Simulation summary

2L-SnS$_2$ (antiparallel, AbC AcB → AbC BaC sliding), under 2 GPa of vertical compressive stress, atomic planes lettered upward, capitals mark anions | rev-vdW-DF2 (remark: not checked against measurements; this method probably binds layers somewhat too strongly) | interlayer sliding barrier 39.38 meV per unit cell | energy barrier per unit area for interlayer sliding 3.365 meV/Å²
2L-PtS$_2$ (antiparallel, AbC AcB → AbC BaC sliding), under 8 GPa of vertical compressive stress, atomic planes lettered upward, capitals mark anions | optB86b-vdW (remark: not checked against measurements; this method probably binds layers somewhat too strongly) | interlayer sliding barrier 82.00 meV per unit cell | energy barrier per unit area for interlayer sliding 7.539 meV/Å²
a bilayer of HfSSe (S-Hf-Se from the bottom) sliding from AbC AbC to AbC BcA stacking, sites lettered from the bottom, anions in capitals | r²SCAN+rVV10 (remark: not checked against measurements) | ΔE$_{slide}$ out of AbC BcA stacking 4.70 meV per unit cell | maximum lateral shear stress between the layers, starting from AbC AbC stacking 423 MPa